Simulation summary

Compound  Symmetry  Theory  Remark  Result
tetragonal FeRh4Cu  P4/mmm  r2SCAN meta-GGA  metallic, and in good metals electrons carry most of the heat  B/G ratio 2.21; longitudinal speed of sound 5.76 km s⁻¹; S-wave velocity VS 3.06 km s⁻¹; average acoustic velocity 3.42 km s⁻¹; Debye temperature 431 K; minimum lattice contribution to the thermal conductivity 1.2 W/mK
monoclinic Cs3AsBr6  P21/c  r²SCAN+rVV10  -  ΔEf -1.42 eV atom⁻¹
Ba2Au3ZnSb4  P-4m2  r²SCAN+rVV10  -  lightness in the CIE L*a*b* color space 74; CIE 1976 a* coordinate 0.00; b* value -2; CIELAB chroma 2
Pt2SnS6  C2/m  r²SCAN+rVV10 shifted to the HSE06 gap  -  n(0) 3.14; ion-clamped dielectric constant 9.85; index of refraction n for 589 nm light 3.71; long-wavelength birefringence 0.462; birefringence Δn at 589 nm 0.662; energy at which direct absorption first reaches 1 per micrometre 2.26 eV
K3CrNp3S8  R-3m  r²SCAN+rVV10  -  mean net atomic charge of K from Bader analysis 0.81 e; mean net atomic charge of Cr from Bader analysis 1.41 e; mean net atomic charge of Np from Bader analysis 1.94 e; mean net atomic charge of S from Bader analysis -1.21 e
monoclinic Tl2MgV3F12  C2/m  HSE06 hybrid DFT  -  computed bandgap energy 0.00 eV
triclinic C8H9NOS  P-1  r²SCAN+rVV10  -  valence-band hole effective mass at an angle of 8° to c 1.8 m0; hole mass 11° off the (010) normal 9.0 m0; valence-band hole effective mass at an angle of 13° to a 16 m0
cubic pyrochlore Ca2Ta2O7  -  r2SCAN meta-GGA  -  m*_DOS (electrons) 1.3 m0; conduction-band effective DOS at room temperature 3.5e+19 cm^-3; splitting between the lowest and second-lowest conduction bands 0.00 eV; hole effective mass mh* 2.8 m0; m*_DOS,h 5.2 m0; effective density of states for holes at room temperature 3e+20 cm^-3
hexagonal ScMn6AlGe5  P-6m2  r2SCAN meta-GGA  -  magnetization M 0.00 μB per atom
orthorhombic Sr4Pt3Ge  Pmm2  r2SCAN meta-GGA  -  ρλ along the worst axis 109 ×10⁻¹⁶ Ω m²
MnPdCu2  P4/mmm  r2SCAN meta-GGA  -  first-neighbor distance r(Mn–Cu) 2.65 angstrom; first-neighbor distance r(Pd–Cu) 2.65 angstrom
monoclinic Ag2PdPt3S8  P2/m  r2SCAN meta-GGA  -  mean net atomic charge of Ag from Bader analysis 0.45 e; mean net atomic charge of Pd from Bader analysis 0.57 e; mean net atomic charge of Pt from Bader analysis 0.48 e; mean net atomic charge of S from Bader analysis -0.37 e